compound & symmetry & case & functional & remark & surface energy [J/m²] \\
\hline
(110) SrSbS$_2$I surface & P2$_1$/m, No. 11 & 16.8 Å thick film & PBEsol & doubtful: the cells may differ in a second way, such as a distortion that only some of them made, so their differences needn't come from the stated change & 0.18 \\
(10-10) AuCuSn$_2$ surface & P-3m1, No. 164 & 3.7 Å thick film & PBEsol & - & 0.70 \\